We ran the study of a defect (r²SCAN+rVV10, against HSE06's band edges) on Ag on In's site in In7AlSb8 in F-43m and found that its defect formation energy E$_{f}$ (E$_{F}$ at midgap, most favorable chemical potentials) is 1.28 eV and its formation energy of the defect on its preferred site (Fermi level at midgap, most favourable chemical potentials) is 1.28 eV.

We ran the study of a defect (r²SCAN, against HSE06's band edges) on Zn on Ga's site in In3GaP4 in P-43m and found that its defect formation energy E$_{f}$ (E$_{F}$ at midgap, most favorable chemical potentials) is 0.06 eV.

When Sc replacing Pa in lithium protactinium sulfide Li$_{3}$PaS$_{4}$ in P2/c is calculated with the study of a defect (r²SCAN, against HSE06's band edges, with one trapped carrier's self-interaction removed), the defect formation energy E$_{f}$ (E$_{F}$ at midgap, most favorable chemical potentials) is 0.77 eV.

We ran the study of a defect (r²SCAN, against HSE06's band edges) on Bi replacing Ge in ordered Cd$_{0.5}$Zn$_{0.5}$GeP$_{2}$ in I$\bar{4}$ and found that its defect formation energy E$_{f}$ (E$_{F}$ at midgap, most favorable chemical potentials) is 1.82 eV and its formation energy of the defect on its preferred site (Fermi level at midgap, most favourable chemical potentials) is 1.82 eV.

We ran the study of a defect (r²SCAN, against HSE06's band edges) on Ga in an interstitial position in strontium molybdenum oxide Sr$_{3}$MoO$_{6}$ in R$\bar{3}$ and found that its defect formation energy E$_{f}$ (E$_{F}$ at midgap, most favorable chemical potentials) is -0.64 eV and its interstitial formation energy at mid-gap (elemental reference) is -1.41 eV.

When C replacing P in sodium calcium aluminum phosphide Na$_{3}$Ca$_{3}$AlP$_{4}$ in P6$_{3}$mc is calculated with the study of a defect (r²SCAN, against HSE06's band edges), the defect formation energy E$_{f}$ (E$_{F}$ at midgap, most favorable chemical potentials) is 2.46 eV.

We ran the study of a defect (r²SCAN+rVV10, against HSE06's band edges) on Li in an interstitial position in PrTeI in Pmmn and found that its defect formation energy E$_{f}$ (E$_{F}$ at midgap, most favorable chemical potentials) is -0.74 eV and its interstitial formation energy at mid-gap (elemental reference) is -1.79 eV.

We ran the study of a defect (r²SCAN, against HSE06's band edges) on Ir replacing Si in ordered Mg$_{0.5}$Cd$_{0.5}$SiP$_{2}$ in I$\bar{4}$ and found that its defect formation energy E$_{f}$ (E$_{F}$ at midgap, most favorable chemical potentials) is 3.03 eV and its formation energy of the defect on its preferred site (Fermi level at midgap, most favourable chemical potentials) is 3.03 eV.

We ran the study of a defect (r²SCAN+rVV10, against HSE06's band edges) on Bi replacing Pt in lead platinum bromide PbPtBr$_{6}$ in C2/c and found that its defect formation energy E$_{f}$ (E$_{F}$ at midgap, most favorable chemical potentials) is 0.95 eV.

When Ti replacing Bi in bismuth tungsten oxide Bi$_{14}$WO$_{24}$ in P1 is calculated with the study of a defect (r²SCAN, against HSE06's band edges, with one trapped carrier's self-interaction removed), the defect formation energy E$_{f}$ (E$_{F}$ at midgap, most favorable chemical potentials) is 0.67 eV.

When F in an interstitial position in wurtzite-stannite Ag$_{2}$HgSnS$_{4}$ is calculated with the study of a defect (r²SCAN+rVV10, against HSE06's band edges, with one trapped carrier's self-interaction removed), the defect formation energy E$_{f}$ (E$_{F}$ at midgap, most favorable chemical potentials) is 0.85 eV and the interstitial formation energy at mid-gap (elemental reference) is -2.24 eV.

We ran the study of a defect (r²SCAN, against HSE06's band edges, with one trapped carrier's self-interaction removed) on Sr on La's site in Ca2LaAgF8 in I4/mmm and found that its defect formation energy E$_{f}$ (E$_{F}$ at midgap, most favorable chemical potentials) is -1.49 eV.

We ran the study of a defect (r²SCAN, against HSE06's band edges) on H in an interstitial position in ordered Rb$_{0.5}$Li$_{0.5}$Cl in Cmcm and found that its defect formation energy E$_{f}$ (E$_{F}$ at midgap, most favorable chemical potentials) is 2.16 eV.

We ran the study of a defect (r²SCAN, against HSE06's band edges) on Zn in an interstitial position in AgCuHgSnSe$_{4}$ in I$\bar{4}$ and found that its defect formation energy E$_{f}$ (E$_{F}$ at midgap, most favorable chemical potentials) is 0.84 eV and its interstitial formation energy at mid-gap (elemental reference) is -0.41 eV.

We ran the study of a defect (r²SCAN, against HSE06's band edges, with one trapped carrier's self-interaction removed) on Na replacing Rh in scandium rhodium oxide Sc$_{3}$RhO$_{6}$ in R$\bar{3}$ and found that its defect formation energy E$_{f}$ (E$_{F}$ at midgap, most favorable chemical potentials) is 0.45 eV and its formation energy of the defect on its preferred site (Fermi level at midgap, most favourable chemical potentials) is 0.45 eV.

When W on Cu's site in Cu2HgGeSeS3 in Cm is calculated with the study of a defect (r²SCAN, against HSE06's band edges), the defect formation energy E$_{f}$ (E$_{F}$ at midgap, most favorable chemical potentials) is 3.48 eV.